Computed values

Task: estimate the r²SCAN ΔSCF on HSE06 geometries result for a Ge atom (bonded to 2 Si at 2.40 Å and 1 Ge at 2.58 Å; 2.1 Å from the defect's centre; 2.1 Å into the Si0.5Ge0.5 from the interface) at a Ge vacancy (charge 0; 0.7 Å into the Si0.5Ge0.5 from the interface) in a stack of pseudomorphic Si0.5Ge0.5 on Si(001) (remark: atoms' shifts narrowly missed their lab check; one small model of the interface; includes a wider rearrangement of the stack; atoms move off their sites).
Answer: Ge 2p BE shift vs. the same atom without the defect -0.16 eV

Task: estimate the ωB97M-V//r²SCAN+rVV10 result for the reaction O-H* + Sb(OEt)3 → O-Sb(OEt)2* + EtOH (first ligand exchange) on hydroxylated (1̄11) surface of monoclinic HfO₂, bearing 2.3 terminal and 2.3 bridging OH groups per square nanometre (1.31 nm² surface cell) (remark: r2SCAN+rVV10 missed its lab check on barriers; crowded by its periodic images; other bonds change too; the saddle may be that of another motion).
Answer: ΔE‡ (from the adsorbed state) 0.47 eV, transition-state energy relative to the separated reactants -2.03 eV and reverse reaction barrier relative to the adsorbed product state 0.25 eV

Q: What does r²SCAN give for an O atom (bonded to 2 Ga and 1 Zn; 3.20 Å from the defect) at interstitial H (charge +1; as a hydroxyl; nearest metals Zn at 2.4 Å, Ga at 2.5 Å, Ga at 2.8 Å, Ga at 2.8 Å and Ga at 2.9 Å) in amorphous Ga-Zn oxide (Ga:Zn = 2:1) (remark: not checked against measurements; a learned potential made the glass; includes a lasting rearrangement of the glass; without the cell's charged background, about 0.2 eV higher per unit of positive charge; with the core hole its sign may differ)?
A: The initial-state contribution to the O 1s binding energy shift from the average over O atoms in the defect-free film is 0.74 eV and the initial-state O 1s core-level binding energy shift relative to the same atom in the defect-free structure is -0.02 eV.

Q: What does HSE06 on r²SCAN geometries give for a Zn atom (bonded to 4 O; 3.18 Å from the defect) at interstitial H (charge +1; as a hydroxyl; nearest metals Zn at 2.3 Å, In at 2.5 Å, In at 2.5 Å, In at 2.7 Å and In at 2.8 Å) in amorphous indium zinc oxide with an atomic In:Zn ratio of 1:3 (remark: such values missed their lab check; a learned potential made the glass)?
A: The zinc-67 quadrupolar coupling C_Q is 20.0 MHz.

Task: estimate the optB88-vdW//rev-vdW-DF2 result for Rh(CH₃)(PF₃)₂ on Rh(100) (remark: the same calculation in rev-vdW-DF2 missed its lab check; a bond is so stretched that an adsorbate may be little more than its pieces).
Answer: formation energy with Rh(s), CH₄(g), HF(g), PH₃(g) and H₂(g) as reference species -5.42 eV

Task: estimate the harmonic transition-state theory on optB88-vdW//rev-vdW-DF2 result for the elementary step HI_ad → H_ad + I_ad on the Ru(0001) surface in the presence of 9.8 coadsorbed CO per nm² (surface cell area 1.02 nm²) (remark: the same calculation in rev-vdW-DF2 missed its lab check on clean surfaces' barriers; the saddle is mainly another motion than the bond's breaking).
Answer: log10 of the forward rate coefficient in s⁻¹ at 200 °C 12.5, log10 of the forward rate coefficient in s⁻¹ at 300 °C 12.6, log10 of the forward rate coefficient in s⁻¹ at 400 °C 12.6 and common logarithm of the rate constant of the back reaction in s⁻¹ per site, at 300 °C and unit coverages -1.3

Q: What does DD-RSH-CAM give for interstitial Na (Naᵢ) in Ga₃AlP₄ (P4̄3m) (chemically ordered alloy) (remark: a lower state may be missing; this method missed its lab check)?
A: The max. stable charge state q is 1 e and the lowest stable charge state is 0.00 e.

Q: What does r²SCAN+rVV10 give for the reaction SiF4(g) → SiF3* + F* (dissociative adsorption) at two bonded surface atoms (bare Ge and bare Ge) on H-terminated Ge(110) except at the reaction site (1.36 nm² surface cell) (remark: not checked against measurements)?
A: The E_ads before reaction (negative = bound) is -0.24 eV and the energy of reaction, from isolated reactants to product is -0.57 eV.

Task: estimate the LDA + Kubo-Greenwood on PBEsol geometries result for random substitution of cobalt by aluminum in CoAl (Pm3̄m) (defect concentration 12% on the Co sublattice, 6.1 per 100 sites overall, FM starting configuration, frozen lattice, orientationally averaged).
Answer: ρ0↑ (↑ = spin parallel to the starting moments) 140 μΩ cm and ρ0↓ (↓ = spin antiparallel to the starting moments) 150 μΩ cm

Task: estimate the PBEsol on r²SCAN+rVV10 geometries result for a freestanding (100)-oriented ZrO₂ thin film 6 cation layers thick, cut from the ferroelectric orthorhombic Pca2_1 phase (c is the polar axis, 1×2 in-plane supercell, bare, 1 Ce on Zr sites per 51 Å² cell, in the film's middle layers) (remark: not checked against measurements; the doped film is only metastable).
Answer: incorporation energy per Ce dopant from fluorite-structure CeO₂, with monoclinic ZrO₂ as by-product 0.521 eV per Ce and vacuum-level step change abs(ΔE_vac(doped) − ΔE_vac(undoped)) 0.05 eV

Task: estimate the rev-vdW-DF2 result for SiCl3OH adsorbed on Si-terminated tetragonal WSi2(112) precovered with 12.9 O per nm² (1.24 nm² cell) (remark: the surface itself rearranges; it may split as it lands; may include a further rebuilding of the surface).
Answer: Bader charge on the adsorbate (net) -0.03 e, adsorbate-induced work function change -0.65 eV and largest harmonic frequency of the adsorbed species 2539 cm⁻¹

Task: estimate the rev-vdW-DF2 result for SiHCl₃ adsorbed on Si-terminated CoSi₂(111) with 3.4 EtCp groups per nm² adsorbed beforehand (surface cell area 1.49 nm²) (remark: the layer has a lower arrangement that the search missed).
Answer: Bader charge on the adsorbate (net) -0.01 e, adsorbate-induced work function change 0.21 eV and largest harmonic frequency of the adsorbed species 2249 cm⁻¹

Task: estimate the r²SCAN+rVV10 result for a gain peak (mostly the N-H stretch of hydrogen-bonded NH2 bonded to Hf and Si; the higher in wavenumber of 2 such) in the infrared difference spectrum (after less before, reacting groups only, field normal to the surface, 20 cm-1 line width) of the step N-HfCl3* + NH3 → N-HfCl2(NH2)* + HCl (earlier: HfCl4 binds at N-H and loses Cl as HCl) on β-Si3N4(0001) with 6.0 NH2 and 6.0 NH per nm² (1.5 nm² cell) (remark: not checked against measurements; the product may have lower forms).
Answer: infrared intensity per cell of a single line as high as the gain peak 27 km/mol

Q: What does RPBE on r²SCAN geometries give for Ru-site Au (Au_Ru) in RuSi (Pm3̄m) (chemical potentials bounded by the elemental phases or spontaneous vacancy formation, competing compounds not considered) (remark: not checked against measurements; may not be converged with the cell's size)?
A: The dissolution energy of Au from bulk Au (Ru-rich) is 2.76 eV and the dissolution energy of Au from bulk Au (Si-rich) is 2.29 eV.

Q: What does binary-encounter-Bethe (BEB) theory on G0W0 levels//ωB97X-D3(BJ) give for gaseous YCl2(SH) (name: dichloro(sulfanyl)yttrium) (remark: not checked against measurements)?
A: The total cross section for ionization by electron impact at 100 eV is 14.7 Å², the total cross section for ionization by electron impact at 200 eV is 11.2 Å², the total cross section for ionization by electron impact at 500 eV is 6.34 Å² and the total cross section for ionization by electron impact at 1000 eV is 3.78 Å².

Task: estimate the HSE06 on r²SCAN geometries result for an O atom (bonded to 4 In; 3.39 Å from the defect) at an O vacancy (charge +2; the missing O was bonded to 4 In; nearest metals In at 2.0 Å, In at 2.6 Å, In at 2.6 Å, In at 2.7 Å and In at 3.6 Å) in a-InGaZnO (In:Ga:Zn = 4:1:1) (remark: such values missed their lab check; a learned potential made the glass; includes a lasting rearrangement of the glass).
Answer: ¹⁷O quadrupolar coupling constant C_Q -2.38 MHz

Q: What does r²SCAN give for Al_C at the (111) CTB in C (Fd3̄m) (0 charge state, its own carrier present, heavy-doping regime) (remark: not checked against measurements)?
A: The segregation energy at the site closest to the fault plane (negative = bound) is -0.291 eV and the ΔE_seg (most favorable site near the fault, negative = segregation favored) is -0.366 eV.

Task: estimate the r²SCAN result for Si-site Ca (Ca_Si) in ZrSi₂ (Cmcm) (most favorable crystallographically distinct site).
Answer: q_Bader(Ca) 1.20 e, Ca magnetic moment 0 μB, trace of the relaxation volume tensor 15.1 Å³, closest Ca-Si contact 2.78 angstrom and closest Ca-Zr contact 2.98 angstrom

Q: What does ωB97M-V//ωB97X-D3(BJ) give for the gas-phase oxygen transfer Rh(acac)(cod) + N2O → RhO(acac)(cod) + N2 (acac: acetylacetonate, cod: 1,5-cyclooctadiene) (remark: this method missed its lab check on transition metals' reaction enthalpies)?
A: The heat of reaction ΔH at 298 K is 23.1 kJ mol⁻¹, the reaction Gibbs energy ΔrG at 100 °C and 1 bar is 10.3 kJ mol⁻¹, the reaction Gibbs energy ΔrG at 200 °C and 1 bar is 7.2 kJ mol⁻¹, the reaction Gibbs energy ΔrG at 300 °C and 1 bar is 4.0 kJ mol⁻¹ and the reaction Gibbs energy ΔrG at 400 °C and 1 bar is 0.8 kJ mol⁻¹.

Task: estimate the ωB97X-D3(BJ) result for gaseous Hf(OMe)3(OSiMe3)⁻ (doublet, anion of: trimethoxo(trimethylsiloxo)hafnium) (remark: the ion is at best metastable).
Answer: maximum Hirshfeld spin population on a single methoxide ligand 0.04 and trimethylsiloxo-ligand Hirshfeld spin population 0.06

Q: What does rev-vdW-DF2 give for the band of the bend of OH bonded to Ga and In (the higher in wavenumber of 2 such; one mode per cell) at the reacting site after the step O-H* + O-Si(SiCl3)Cl2* → (O)2Si(SiCl3)Cl* + HCl (earlier: Si2Cl6 binds at O-H and loses Cl as HCl; SiCl3 = trichlorosilyl) on amorphous InGaZnO4 with 6.9 OH per nm² (1.2 nm² cell) (remark: not checked against measurements; one small patch, and a learned potential made the glass; the product may have lower forms)?
A: The infrared band strength per cell for out-of-plane polarisation is 0.6 km/mol.

Q: What does transition-state theory on ωB97M-V//r²SCAN+rVV10 give for the reaction N-H* + Ga(NMe2)3 → N-Ga(NMe2)2* + HNMe2 (first ligand exchange) on NH₂/H-terminated GaN(101̄0), with one NH₂ per surface Ga and one H per surface N (0.99 nm² surface cell) (remark: r2SCAN+rVV10 missed its lab check on barriers; the products lie above the transition state)?
A: The log10 of the surface reaction rate constant in s⁻¹, starting from the adsorbed state, at 100 °C is 1.7, the log10 of the surface reaction rate constant in s⁻¹, starting from the adsorbed state, at 200 °C is 4.1, the log10 of the surface reaction rate constant in s⁻¹, starting from the adsorbed state, at 300 °C is 5.7 and the log10 of the surface reaction rate constant in s⁻¹, starting from the adsorbed state, at 400 °C is 6.8.

Q: What does harmonic transition-state theory on RPBE//rev-vdW-DF2 give for AlH(CH₃)₂(ads) → AlH(CH₃)(ads) + CH₃(ads) on RuAl(100) (Al termination, Al precoverage 14.9 nm⁻²) (surface cell area 1.07 nm²) (remark: the barrier may be too high, as the path starts above the reactants' lowest state; the layer is metastable; further bonds break past the saddle)?
A: The log10 of the forward rate coefficient in s⁻¹ at 200 °C is 4.6, the log10 of the forward rate coefficient in s⁻¹ at 300 °C is 5.9, the log10 of the forward rate coefficient in s⁻¹ at 400 °C is 6.8, the common logarithm of the rate constant of the back reaction in s⁻¹ per site, at 300 °C and unit coverages is 6.3 and the log10 of the reaction probability per incident gas molecule at 300 °C is -3.5.

Q: What does r²SCAN on r²SCAN+rVV10 geometries give for a P atom (bonded to 3 Cl, and to Ti of the surface) of intact adsorbed PCl3 on bare C54-TiSi2(001) (coverage 0.64 per nm²) (remark: the thin slab distorts; the surface is metastable, as it has a lower form; at best metastable, as a reacted form is lower)?
A: The Bader effective charge of phosphorus in the ground state is 1.22 e, the Bader charge on P in the core-hole state, including the charge of the hole is 0.35 e and the gain in QTAIM electron population of the adsorbate due to the core hole (exaggerates the charge transfer) is 1.09.

Q: What does r²SCAN give for C on S's site next to P on S's site in 2H-MoS2 (P63/mmc) (2H polytype, at the measured lattice, charge -1, C3v symmetry, local vibrational mode: the highest of 2, 2-fold degenerate)?
A: The kinetic energy distribution (KED) fraction for the C atom in the defect is 0.92, the largest single-atom fractional contribution to the mode kinetic energy among the 3 Mo neighbors 2.01 Å away from the C of the defect is 0.03, the 2nd largest fractional contribution to the mode kinetic energy among the 3 Mo neighbours 2.01 Å away from the C of the defect is 0.03 and the squared amplitude of the normalised mass-weighted eigenvector on a Mo atom 2.01 Å from the defect C, 3rd largest of 3 such values is 0.03.

Q: What does HSE06 give for Sn-site Be (Be_Sn) in Zn₂SnO₄ (P4₁22) (remark: this charge state isn't settled)?
A: The nearest-neighbor Be-O distance (charge state +2) is 1.60 angstrom, the displacement of Be from the lattice site in charge state +2 is 0.84 angstrom, the nearest-neighbor Be-O distance (charge state +1) is 1.61 angstrom, the displacement of Be from the lattice site in charge state +1 is 0.73 angstrom, the nearest-neighbor Be-O distance (charge state -2) is 1.56 angstrom and the displacement of Be from the lattice site in charge state -2 is 0.83 angstrom.

Q: What does ωB97M-V//ωB97X-D3(BJ) give for gaseous MgCp2(NH3) (name: amminebis(cyclopentadienyl)magnesium) (remark: not checked against measurements)?
A: The IP_vert is 7.53 eV and the AIE is 7.15 eV.

Task: estimate the harmonic transition-state theory on RPBE//rev-vdW-DF2 result for the reaction Cu(cyclo[CCH2CH2CHCHCH2CH2CH])(hfac)* → Cu(hfac)* + cyclo[CCH2CH2CHCHCH2CH2CH]* on Al/Cu-terminated θ-CuAl2(101) (hfac: hexafluoroacetylacetonate) (remark: the saddle has no imaginary mode on a rigid slab; the barrier may be too low, as DFT didn't follow the whole path).
Answer: log10 of the forward rate coefficient in s⁻¹ at 200 °C 12.5, log10 of the forward rate coefficient in s⁻¹ at 300 °C 12.6, log10 of the forward rate coefficient in s⁻¹ at 400 °C 12.6 and common logarithm of the rate constant of the back reaction in s⁻¹ per site, at 300 °C and unit coverages 3.1

Task: estimate the RPBE ΔSCF on r²SCAN+rVV10 geometries result for a surface Ta atom (bonded to 10 Ta, and to 5 C of the adsorbate; level with the adsorbate-free surface's top heavy atom) beside intact adsorbed HfCp(NMe2)3 on adsorbate-free Ta (110) facet (coverage 0.81 × 10¹⁴ cm⁻²) (remark: its lab check passed, but had no case like this; partly dissociated, with a bond stretched by over 18%).
Answer: Ta 4f7/2 binding energy (referenced to the Fermi level, calibrated to one measured line) 22.09 eV and Ta 4f7/2 binding energy shift relative to the substrate peak 0.52 eV

Task: estimate the LDA result for (Ca, Hf)-codoped Al₀.₇₅Sc₀.₂₅N in the rocksalt structure (8.33% and 8.33% of cation sites, respectively) (zero pressure, one Al₂₈Sc₁₂Hf₄Ca₄N₄₈ SQS) (remark: the same calculation in r2SCAN+rVV10 missed its lab check).
Answer: energy above the wurtzite phase 6.8 meV per formula unit

Q: What does HSE06-D3(BJ) on r²SCAN+rVV10 geometries give for monolayer InS isostructural with GaSe, on a monolayer of polar In₂S₃ isostructural with α-In₂Se₃ (1×1 on 1×1 cells, the polar layer strained to fit, as the polar layer's dipole switches from away from GaSe-type InS to toward it) (remark: not checked against measurements)?
A: The ΔE per unit area is 0.74 meV Å⁻² and the ESP step change (top-side vacuum minus bottom-side vacuum) is 3.359 V.

Task: estimate the HSE06 on r²SCAN+rVV10 geometries result for Lu-doped polar orthorhombic HfO₂ (Pca2₁) with Lu on 6.25% of cation sites and charge-compensating vacancies on 1.56% of O sites ((111)-oriented film at 0% epitaxial strain, biaxial, one Hf₃₀Lu₂O₆₃ special quasirandom structure, uniform switching through the Pbcm phase, oxygen ions passing through the cation planes).
Answer: theoretical band-gap energy (at the transition state) 4.80 eV